Calculated properties

Q: What does r²SCAN give for AuIr₂La₃ [R3̄c] (remark: the crystal is unstable)?
A: The reaction energy ΔE_rxn for loss of La as the solid element is 0.66 eV per La atom.